First-principles data

amorphous HfO2 with 6.7 OH per nm², then modified (added HCl: 0.8 per nm²), recoil ejection of Cl from the surface, kick along the outward normal to the Cl atom, which has 1 Cl-Hf bond to the surface and lies 1.27 Å below the highest atom, 1.19 nm² cell at 0 K, one trajectory after a recoil of 6.928 eV; r²SCAN molecular dynamics (remark: a learned potential made the glass); magnetization integrated over the atomic spheres of the Cl at 8.7 fs 0.00 μB; magnetization integrated over the atomic spheres of the Cl at 17.7 fs 0.00 μB; magnetization integrated over the atomic spheres of the Cl at 26.7 fs 0.00 μB; magnetization integrated over the atomic spheres of the Cl at 35.7 fs 0.00 μB; magnetization integrated over the atomic spheres of the Cl at 46.2 fs 0.00 μB; magnetization integrated over the atomic spheres of the Cl at 56.7 fs 0.00 μB